Au2CaSe4 [I41/a, tetragonal], P = 1 GPa
functional: HSE06
optical absorption threshold at 10 per micron: 1.573 eV
optical reflectance for 589 nm light: 42.36 %
index of refraction n for 589 nm light: 3.805
imaginary refractive index (589 nm): 1.821
index of refraction n for 193 nm light: 2.016
imaginary refractive index (193 nm): 1.947

coesite (O2Si), +2% isotropic strain within the (100) plane
functional: MVS
optical absorption threshold at 10 per micron: 8.754 eV
optical reflectance for 589 nm light: 4.635 %
index of refraction n for 589 nm light: 1.549
imaginary refractive index (589 nm): 0.000
index of refraction n for 193 nm light: 1.668
imaginary refractive index (193 nm): 0.000
measured: unstrained O2Si (coesite, C2/c): refractive index = 1.596 (at 589 nm, mean index)